Calculated properties

C₃H₆BrLiN₂ [P2₁/c]; r2SCAN+rVV10; quadrupole coupling size (Br): 25.5 MHz; highest NQR line (Br): 12.8 MHz
ScGeSi [Cmcm]; DFT-r2SCAN; quadrupole coupling size (Ge): 51.7 MHz; highest NQR line (Ge): 8.61 MHz; field gradient Vzz (Si): 3.00 ×10²¹ V/m²; field gradient's asymmetry (Si): 0.84
Ba₂LaRh₄Sb₃ [P4̄m2]; DFT-r2SCAN; quadrupole coupling size (La): 122 MHz; highest NQR line (La): 26.1 MHz
Nb2ZnC [P63/mmc]; DFT-r2SCAN; quadrupole coupling size (Zn): 24.4 MHz; highest NQR line (Zn): 7.31 MHz; field gradient Vzz (C): 0.13 ×10²¹ V/m²; field gradient's asymmetry (C): 0.00
ZrPdCu2 [Pmmn]; DFT-r2SCAN; quadrupole coupling size (Pd): 189 MHz; highest NQR line (Pd): 53.8 MHz; field gradient Vzz (Cu): 1.57 ×10²¹ V/m²; field gradient's asymmetry (Cu): 0.11; quadrupole coupling size (Cu): 8.35 MHz; highest NQR line (Cu): 4.18 MHz
LaPd₄As₂ [P4₂/mnm]; DFT-r2SCAN; quadrupole coupling size (As): 108 MHz; highest NQR line (As): 58.0 MHz
K₂SrCdBiSb [Pmc2₁]; r2SCAN+rVV10; quadrupole coupling size (Sb): 261 MHz; highest NQR line (Sb): 71.1 MHz
HfNiP₂ [P4/nmm]; DFT-r2SCAN; quadrupole coupling size (Ni): 12.1 MHz; highest NQR line (Ni): 6.04 MHz